Cu1 Ti4 Zr1 (space group P4/mmm) | DFT (r2SCAN) | interband ε2 (3 eV) 15 | interband ε2 (5 eV) 7.9
Cu4 Mg2 Zn3 (space group C2/m) | DFT (r2SCAN) | interband ε2 (3 eV) 13 | interband ε2 (5 eV) 4.2
Ir1 Ni2 Ru1 (space group Cm) | DFT (r2SCAN) | interband ε2 (0.5 eV) 132 | interband ε2 (0.75 eV) 116 | interband ε2 (1 eV) 89 | interband ε2 (1.25 eV) 79 | interband ε2 (1.5 eV) 67 | interband ε2 (2 eV) 37
Al2 Ca3 Cu6 (space group Im-3m) | DFT (r2SCAN) | interband ε2 (0.5 eV) 64 | interband ε2 (0.75 eV) 41 | interband ε2 (1 eV) 25 | interband ε2 (1.25 eV) 21 | interband ε2 (1.5 eV) 22 | interband ε2 (2 eV) 9.9
As2 Ni3 Sr1 (space group C2/m) | DFT (r2SCAN) | interband ε2 (0.5 eV) 73 | interband ε2 (0.75 eV) 48 | interband ε2 (1 eV) 27 | interband ε2 (1.25 eV) 18 | interband ε2 (1.5 eV) 13 | interband ε2 (2 eV) 12
Pd3 Sn1 (space group Pmmn) | DFT (r2SCAN) | interband ε2 (3 eV) 9.0 | interband ε2 (5 eV) 5.9
Hf1 In1 Ir1 Rh1 (space group I-4m2) | DFT (r2SCAN) | interband ε2 (3 eV) 16 | interband ε2 (5 eV) 13
Sc6As2PTe3 (space group C2/m) | DFT (r2SCAN) | interband ε2 (0.5 eV) 14 | interband ε2 (0.75 eV) 4.7 | interband ε2 (1 eV) 2.4 | interband ε2 (1.25 eV) 4.5 | interband ε2 (1.5 eV) 10 | interband ε2 (2 eV) 8.5
Al3 Ga2 Ir1 Sc3 (space group P-62m) | DFT (r2SCAN) | interband ε2 (0.5 eV) 48 | interband ε2 (0.75 eV) 34 | interband ε2 (1 eV) 28 | interband ε2 (1.25 eV) 22 | interband ε2 (1.5 eV) 19 | interband ε2 (2 eV) 26
Pd1 Rh1 Ru1 (space group P4/nmm) | DFT (r2SCAN) | interband ε2 (0.5 eV) 257 | interband ε2 (0.75 eV) 145 | interband ε2 (1 eV) 90 | interband ε2 (1.25 eV) 62 | interband ε2 (1.5 eV) 47 | interband ε2 (2 eV) 28
Co6 Ge6 Tm1 (space group P6/mmm) | DFT (r2SCAN) | interband ε2 (3 eV) 15 | interband ε2 (5 eV) 14
C1 Co2 In1 Ni1 (space group P4/mmm) | DFT (r2SCAN) | interband ε2 (0.5 eV) 13 | interband ε2 (0.75 eV) 14 | interband ε2 (1 eV) 27 | interband ε2 (1.25 eV) 29 | interband ε2 (1.5 eV) 26 | interband ε2 (2 eV) 16
Mg1 Pd5 Zr4 (space group P4/mmm) | DFT (r2SCAN) | interband ε2 (0.5 eV) 97 | interband ε2 (0.75 eV) 41 | interband ε2 (1 eV) 27 | interband ε2 (1.25 eV) 22 | interband ε2 (1.5 eV) 15 | interband ε2 (2 eV) 7.8
Ga1 Ni3 Y4 (space group Pmm2) | DFT (r2SCAN) | interband ε2 (3 eV) 9.8 | interband ε2 (5 eV) 5.2
Ga3 Gd1 Ni2 (space group P6/mmm) | DFT (r2SCAN) | interband ε2 (0.5 eV) 68 | interband ε2 (0.75 eV) 19 | interband ε2 (1 eV) 13 | interband ε2 (1.25 eV) 11 | interband ε2 (1.5 eV) 13 | interband ε2 (2 eV) 15
V4Cr (space group R-3m) | DFT (r2SCAN) | interband ε2 (3 eV) 25 | interband ε2 (5 eV) 8.0